Compound, Space group, System, Theory, Remark, Result
SrTe2, No. 62, "neutral tellurium vacancy (V(Te)) (8-fold site), 24-atom cell", DD-RSH-CAM, "doubtful: the cells may differ in a second way, such as a distortion that only some of them made, so their differences needn't come from the stated change", calculated largest energy gap near the Fermi level 1.274 eV; calculated HOMO-LUMO energy gap ΔE_HL 1.274 eV
SrMg2F6(11-20) surface, No. 162, 7.9 Å film, HSEsol, -, calculated bandgap energy 8.12 eV
NaBi3O4Br2, Amm2, "(110) surface, 7.8 Å film", r²SCAN+D4, doubtful: it includes the strain energy of another functional's geometry, specific surface energy 0.70 J/m2
hexagonal GST-147, No. 164, "substitutional iridium impurity at the germanium site (Ir(Ge)), 1 in 4", vdW-DF, doubtful: it includes the strain energy of another functional's geometry, ΔE_sub 1.50 eV
Sc12GaAl3, No. 123, "neutral scandium vacancy (V(Sc)) (site 4 of 5), 32-atom cell, from the pure elements", LDA, doubtful: it includes the strain energy of another functional's geometry, defect formation enthalpy ΔH_f 1.85 eV
KHBr2, No. 194, "neutral hydrogen vacancy (V(H)), 32-atom cell, from the pure elements", PBEsol, -, defect formation enthalpy ΔH_f 1.30 eV
TiCrAlC(11-20) surface, No. 187, 5.8 Å film, PBEsol, -, specific surface energy 2.71 J/m2
Rb2CaCl2I2, No. 139, -, HSE06, -, V/N 39.3 A^3/atom
Ba3Ti2PbO9, No. 38, -, HISS, -, calculated largest energy gap near the Fermi level 2.203 eV; calculated HOMO-LUMO energy gap ΔE_HL 2.203 eV
RuPdGa2, No. 123, -, PET-MAD-S 1.6 (machine-learned potential), -, V/N 13.8 A^3/atom
Ca2NF, Fd-3m, -, PET-MAD-S 1.6 (machine-learned potential), -, lowest Γ-point phonon frequency excluding acoustic modes (imaginary reported as negative) 121.8 cm^-1
Pb4SnSe2Te3, No. 8, "neutral lead antisite on the selenium site (Pb(Se)) (next to 4 Pb and 2 Sn), 30-atom cell", r2SCAN, -, calculated HOMO-LUMO energy gap ΔE_HL 0.000 eV
Zr4CoNiPt2, No. 6, -, AM05, -, density of states within about 0.4 eV of the Fermi energy 0.806 states/eV per atom
Y6C2N, No. 12, -, PET-MAD-S 1.6 (machine-learned potential), -, "VRH shear modulus G 27.70 GPa; polycrystalline Young's modulus (Hill) 71.33 GPa; Poisson's ratio (Hill) 0.287; polycrystalline longitudinal sound velocity 4.465 km/s; speed of sound (shear waves, polycrystal) 2.439 km/s; Debye temperature derived from elastic moduli 286.3 K"
Ti5CN4, No. 139, "neutral carbon vacancy (V(C)), 50-atom cell, from the pure elements", SevenNet-0 (machine-learned potential), -, defect formation enthalpy ΔH_f 0.94 eV
TiVAs(100) surface, No. 129, 7.1 Å film, HSE06, -, calculated bandgap energy 0.00 eV